Simulation summary

We ran r2SCAN meta-GGA on a Ge vacancy near the SiO2/Si0.5Ge0.5(001) interface (Si0.5Ge0.5 strained to Si) (9.1 Å into the Si0.5Ge0.5 from interface 2, at a site bonded to 2 Ge + 2 Si) (remark: one site in one model; one charge is only metastable; not converged with the cell's size; the same calculation in HSE06 missed its lab check) and found that its (0/-1) charge transition level above the VBM of Si0.5Ge0.5 is -0.06 eV.